Calculated properties

InTaO4 (110) grown on InAs (110) by r²SCAN+rVV10 → separation work 0.63 J/m^2, closest atomic contact across the interface 2.06 angstrom, interfacial dipole energy 0.19 eV
Cd (0001) bonded to Ta-terminated tungsten carbide-type TaN (10−11) by r²SCAN+rVV10 → ideal work of separation (W_sep) 2.37 J/m^2, adhesion energy Wad (capped at twice the metal's surface energy) 0.92 J/m^2, contact angle (CA) 0 deg, interlayer distance at the interface 2.47 angstrom
cubic CsPbBr3 (110) grown on AlInN2 (100) [wurtzite (11-20)] by r²SCAN+rVV10 → separation work 0.74 J/m^2, closest atomic contact across the interface 2.38 angstrom, interfacial dipole energy -0.01 eV
Pm-3m TiRu(110) on Pm-3m K3OI(110) by r²SCAN+rVV10 (remark: this method failed a lab check: work of separation) → separation work 0.51 J/m^2
R-3m Bi4Se3(0001) on Fm-3m Rh(111) by r²SCAN+rVV10 → separation work 1.83 J/m^2, closest atomic contact across the interface 2.67 angstrom, Φ(Bi4Se3) − Φ(Rh) -1.25 eV
AlB2 (10-11) grown on Sc2Te3 (001) by r²SCAN+rVV10 (remark: this method failed a lab check: work of separation) → separation work 0.48 J/m^2
Ce (001) bonded to HfN (110) by r²SCAN+rVV10 → ideal work of separation (W_sep) 3.56 J/m^2, adhesion energy Wad (capped at twice the metal's surface energy) 2.92 J/m^2, contact angle (CA) 0 deg, interlayer distance at the interface 2.33 angstrom
Sn (100) bonded to Ti-terminated Ti2SC (0001) by r²SCAN+rVV10 → ideal work of separation (W_sep) 3.34 J/m^2, adhesion energy Wad (capped at twice the metal's surface energy) 1.19 J/m^2, contact angle (CA) 0 deg, interlayer distance at the interface 2.30 angstrom
Fm-3m PaAs(100) on P213 PtAl(110) by r²SCAN+rVV10 → separation work 2.71 J/m^2, closest atomic contact across the interface 2.40 angstrom, Φ(PaAs) − Φ(PtAl) -1.55 eV
VH2 (111) grown on Ni2Si (100) by r²SCAN+rVV10 → separation work 2.67 J/m^2, closest atomic contact across the interface 1.58 angstrom, Φ(VH2) − Φ(Ni2Si) -0.09 eV
Cu2ZnSnS4 (100) grown on SrSb2O6 (10-12) by r²SCAN+rVV10 → separation work 0.80 J/m^2, closest atomic contact across the interface 2.04 angstrom, interfacial dipole energy -0.35 eV
P4/mmm TiAl(110) on F-43m HoAuSn(110) by r²SCAN+rVV10 (remark: this method failed a lab check: work of separation) → separation work 2.23 J/m^2
P-3m1 CaMg2As2(0001) on Pna21 CdP2(100) by r²SCAN+rVV10 → separation work 0.82 J/m^2, closest atomic contact across the interface 2.51 angstrom, interfacial dipole energy -0.69 eV
CuAu(101) on N-ended MoN(11−20) (δ-MoN structure) by r²SCAN+rVV10 → ideal work of separation (W_sep) 1.54 J/m^2, adhesion energy Wad (capped at twice the metal's surface energy) 1.54 J/m^2, contact angle (CA) 84 deg, interlayer distance at the interface 1.33 angstrom
RuAs2 (001) grown on V2O5 (001) by r²SCAN+rVV10 → separation work 1.13 J/m^2, closest atomic contact across the interface 1.87 angstrom, interfacial dipole energy -2.57 eV
P63/mmc Mg(0001) on P63/mmc InSe(0001) by r²SCAN+rVV10 (remark: this method failed a lab check: work of separation) → separation work 0.30 J/m^2
Cu (110) grown on LaYO3 (001) by r²SCAN+rVV10 (remark: this method failed a lab check: work of separation) → separation work 1.67 J/m^2
Ba2Nb5O9 (001) grown on Cr2AlC (10-10) by r²SCAN+rVV10 → separation work 1.15 J/m^2, closest atomic contact across the interface 1.80 angstrom, Φ(Ba2Nb5O9) − Φ(Cr2AlC) -1.23 eV
CuTe (001) grown on tetragonal GeO2 (100) by r²SCAN+rVV10 (remark: this method failed a lab check: work of separation) → separation work 0.28 J/m^2
AgInS2 (110) grown on KH (110) by r²SCAN+rVV10 → separation work 1.15 J/m^2, closest atomic contact across the interface 1.78 angstrom, interfacial dipole energy 3.41 eV
LaVO4 (011) grown on MgGeO3 (110) by r²SCAN+rVV10 → separation work 0.94 J/m^2, closest atomic contact across the interface 2.00 angstrom, interfacial dipole energy -0.29 eV
Ge (111) grown on InN (10-10) by r²SCAN+rVV10 → separation work 2.06 J/m^2, closest atomic contact across the interface 1.95 angstrom, interfacial dipole energy 0.86 eV
cubic ZnS (110) grown on CuBr (110) by r²SCAN+rVV10 → separation work 0.84 J/m^2, minimum atom–atom separation across the interface 2.19 angstrom, dipole at the interface -0.11 eV
Nb3B4 (001) grown on BaF2 (110) by r²SCAN+rVV10 (remark: this method failed a lab check: work of separation) → separation work 0.83 J/m^2